Computed values

Task: estimate the DFT-PBEsol result for Ba2PbSn3O9 in P4/mmm.
Answer: electron effective mass m* 0.21 m0

Task: estimate the PET-OMAD-S+D3(BJ) (machine-learned potential) result for rhombohedral In2Al3As5 in R3m, No. 160 (+2% (0001) biaxial strain).
Answer: energy relative to the unstrained structure 7.869 meV per atom and average in-plane stress (tensile positive) 2.538 GPa

Q: What does MACE-MPA-0 (machine-learned potential) give for monoclinic MnGeS2 in C2/m, No. 12 (-1% (001) biaxial strain)?
A: The average volume per atom is 19 Å^3/atom.

Task: estimate the DFT-r2SCAN result for tetragonal Pt2Fe3 in I4/mmm, No. 139.
Answer: magnetization M 1.9 μB/atom

Q: What does DFT (LDA) give for orthorhombic PbBr2 in Cmce, No. 64 (+1% (001) biaxial strain) (remark: without LO-TO splitting)?
A: The highest optical phonon frequency at Γ is 151 cm^-1.

Q: What does EAM (force field) give for γ′-Cu3Al (-0.5% (010) biaxial strain)?
A: The average volume per atom is 12 Å^3/atom.

Q: What does DFT-PBEsol give for rhombohedral KLiBi2O6 in R3, No. 146 (remark: doubtful)?
A: The direction-averaged hole mass mh (harmonic mean) is 2.726 m0.

Q: What does HSE06@PBE give for cristobalite-type BPO4 in I-4 (+1% uniaxial strain along [100], other dimensions held)?
A: The calculated smallest direct gap is 9.704 eV.